formula, system, theory, zero-point energy [eV]
gaseous Pt(CO)2(py)⁻, "doublet, in loosely held pieces, anion of: dicarbonyl(pyridine)platinum", ωB97X-D3(BJ), 2.849